[RPBE//r²SCAN+rVV10] initially bare Au(111), after adsorbing 3.4 Cl per nm², removal of one surface atom as AuCl3(g), 0.87 nm² cell (remark: not checked against measurements; an upper bound): energy cost of removal at the easiest site found, with any ligands abstracted from the surface = 1.89 eV
[r²SCAN+rVV10] GaN(0001) with 3.8 × 10¹⁴ HCl/cm² adsorbed on an initial termination of 75% Ga–OH and 25% Ga–H₂O, removal of one surface atom as GaCl3(g), 1.05 nm² cell (remark: not checked against measurements; a rebuilt layer, which a real surface needn't reach; an upper bound; the polar slab has an unscreened field; the starting surface has a lower form): energy cost of removal at the easiest site found, with any ligands abstracted from the surface = 4.81 eV
[r²SCAN+rVV10] initially unpassivated In₀.₅Ga₀.₅As(110) with chlorine adsorbed to an areal density of 12.3 atoms/nm², removal of one surface atom as InCl3(g), 1.46 nm² cell (remark: not checked against measurements; a rebuilt layer, which a real surface needn't reach; an upper bound; the alloy is an ordered stand-in): energy cost of removal at the easiest site found, with any ligands abstracted from the surface = 3.00 eV
[rev-vdW-DF2//r²SCAN+rVV10] fluorinated (111) surface of bixbyite Y₂O₃ with 3.1 bridging F atoms per nm², following adsorption of 4.1 HF per nm², removal of one surface atom as H2O(g), 1.94 nm² cell (remark: not checked against measurements; a rebuilt layer, which a real surface needn't reach; an upper bound): energy cost of removal at the easiest site found, with any ligands abstracted from the surface = 1.33 eV
[RPBE//r²SCAN+rVV10] Si(111) slab with Br surface coverage of 15.6 atoms per square nanometre, built from the bare (2×2) surface with adatoms and rest atoms, removal of one surface atom as SiBr3(g), 1.53 nm² cell (remark: not checked against measurements; a rebuilt layer, which a real surface needn't reach; an upper bound): energy cost of removal at the easiest site found, with any ligands abstracted from the surface = 0.67 eV
[RPBE//r²SCAN+rVV10] initially unpassivated ZrN(100) with bromine adsorbed to an areal density of 9.5 atoms/nm², removal of one surface atom as ZrBr(g), 0.84 nm² cell (remark: not checked against measurements; an upper bound): energy cost of removal at the easiest site found, with any ligands abstracted from the surface = 5.57 eV
[HSE06//r²SCAN+rVV10] Cu₂O(111) (initially clean) + 4.8 HCl(ads) per nm², removal of one surface atom as H2O(g), 1.24 nm² cell (remark: not checked against measurements; a rebuilt layer, which a real surface needn't reach; an upper bound): energy cost of removal at the easiest site found, with any ligands abstracted from the surface = 0.58 eV
[rev-vdW-DF2//r²SCAN+rVV10] initially bare Ir(111), after adsorbing 5.2 O per nm², removal of one surface atom as IrO2(g), 0.76 nm² cell (remark: not checked against measurements; an upper bound): energy cost of removal at the easiest site found, with any ligands abstracted from the surface = 6.36 eV